Computed values

Task: estimate the r2SCAN on HSE06 geometries result for the Zr–H complex (Zr_Hf–H_i) in monoclinic hafnium oxide (P21/c) (charge 0, spin 1/2, about C1 symmetry, nucleus: O with 3 Hf at 2.13 to 2.26 Å and 1 Zr at 2.17 Å, 2.17 Å from the atom with the most spin) (remark: this charge is never the stable one; in a test radical the isotropic part was over 25% off the all-electron value).
Answer: isotropic part of the ¹⁷O hyperfine tensor -4.86 MHz and anisotropic part b of the ¹⁷O hyperfine interaction (A∥ = a_iso + 2b) -6.70 MHz

Q: What does PW6B95-D3(BJ)//ωB97X-D3(BJ) give for the reactant complex of the gas-phase protolysis TiCp(OH)Cl2 + H2O → TiCp(OH)2Cl + HCl (singlet) (remark: not checked against measurements)?
A: The 298 K enthalpy referenced to the isolated reactants is -32.2 kJ/mol.

Q: What does HSE06 give for a V_N+H defect near the interface of a pseudomorphic Al0.25Ga0.75N film on GaN(0001) (1.0 Å into the Al0.25Ga0.75N from interface 1, the Ga face, (0001), of GaN against Al0.25Ga0.75N) (remark: one site in one model; the passivant doesn't stay bonded at the defect; not checked against measurements)?
A: The binding energy with respect to atomic H (positive = exothermic binding), q = +2 → +2 is 3.31 eV, the energy gain upon attaching an isolated hydrogen atom with the electron chemical potential at the VBM of GaN is 2.79 eV and the H binding energy relative to the gas-phase atom (positive when bound, E_F midway between the VBM and CBM of GaN) is 2.13 eV.

Q: What does r²SCAN give for a Ga atom (bonded to 4 O; to 5 O without the defect; 2.59 Å from the defect) at an O vacancy (charge +2; the missing O was bonded to 3 Ga; nearest metals Ga at 2.1 Å, Ga at 2.1 Å, Ga at 2.6 Å, Ga at 2.8 Å and Zn at 2.9 Å) in amorphous oxide of Ga and Zn in the atomic ratio 2:1 (remark: not checked against measurements; a learned potential made the glass; without the cell's charged background, about 0.2 eV higher per unit of positive charge; with the core hole its sign may differ)?
A: The initial-state Ga 1s core-level shift (CLS) from the mean Ga binding energy in the defect-free film is 0.15 eV and the initial-state contribution to the Ga 1s binding energy shift, referenced to the same atom with no defect present is 0.33 eV.

Q: What does r2SCAN + transition-state theory give for H_i in a-Sn-Zn-O (Sn:Zn = 1:2) (154-atom model no. 5) (remark: a learned potential made the glass; the activation energy is too high, to judge by measurements on In-Ga-Zn oxides)?
A: The activation energy of the defect's diffusivity at charge +1, 100 to 400 °C is 0.97 eV and the common logarithm of the pre-exponential diffusion constant D₀ in cm² s⁻¹, charge state +1, 100 to 400 °C is -1.7.

Q: What does HSE06 (relaxed in HSE06) give for the Cl-for-O substitution in amorphous In-Ga oxide with 1 In to every 2 Ga (O site with Ga–O = 1.83 Å and In–O = 2.06, 2.15 Å before defect formation) (remark: a learned potential made the glass; not checked against measurements; one site in one model)?
A: The Fermi level, counted upwards from the conduction band minimum, at which the ion takes two electrons and parts into a neutral O vacancy and a distant ion (charge +1) is 0.26 eV.

Task: estimate the B3LYP-D4/C-PCM with no outer waters result for the [Hg(NH2OH)2(H2O)3]²⁺ complex in water (distorted square pyramidal, singlet, ligand bound by 2 amine N, protonated at O on N ×2; ligand, in any protonation state: hydroxylamine).
Answer: distance from the most positive H to its bonded O atom 0.970 Å, E_ZPE 413.8 kJ/mol and number of atoms coordinated to Hg 5

Task: estimate the HSE06 result for the Si–vacancy complex (Si_Ge–V_Ge) in rutile germanium dioxide (charge -2, spin 1, about C1 symmetry, nucleus: Si with 6 O at 1.76 to 1.81 Å, part of the defect, 5.4 Å from the atom with the most spin) (remark: the isotropic part lacks core polarization).
Answer: ²⁹Si principal hyperfine coupling constant (smallest in magnitude) 11.6 MHz, intermediate-magnitude principal value of the ²⁹Si hyperfine tensor 12.6 MHz and largest-magnitude principal component of A(²⁹Si) 13.0 MHz